DFT results

Formula; Case; Theory; Remark; Result
antiparallel bilayer of GaSe-type AlSe on ZrS2 midway between AbC AccA and AbC BaaB stacking; stacking order: bottom → top, anions: uppercase, in-plane lattices: strained to match; r²SCAN+rVV10; not checked against measurements; "energy relative to AbC AccA stacking 17.80 meV per unit cell; interlayer spacing d (between the facing atomic planes) 3.294 Å; electrostatic potential difference (vacuum above minus vacuum below) 75.5 mV"
a bilayer of GaSe-type Ga2SSe (Se-Ga-Ga-S from the bottom) on ZrS2 midway between AbC AccA and AbC BaaB stacking; sites lettered from the bottom, anions in capitals, strained to a common lattice; rev-vdW-DF2; "not checked against measurements; sensitive to the choice of valence shells"; "energy relative to AbC AccA stacking 20.29 meV per unit cell; interlayer spacing d (between the facing atomic planes) 3.191 Å"
bilayer of GaSe-type GaInS2 (S-In-Ga-S from the bottom) on SnS2 in AbC CbbC stacking; stacking order: bottom → top, anions: uppercase, in-plane lattices: strained to match; rev-vdW-DF2; not checked against measurements; "energy relative to AbC AccA stacking 74.90 meV per unit cell; interlayer spacing d (between the facing atomic planes) 3.652 Å; electrostatic potential difference (vacuum above minus vacuum below) 354.9 mV"
an antiparallel bilayer of GaSe-type InS on ZrSe2 midway between AbC AccA and AbC BaaB stacking; sites lettered from the bottom, anions in capitals, strained to a common lattice; optB86b-vdW; "not checked against measurements; sensitive to the choice of valence shells"; "energy relative to AbC AccA stacking 21.36 meV per unit cell; interlayer spacing d (between the facing atomic planes) 3.124 Å"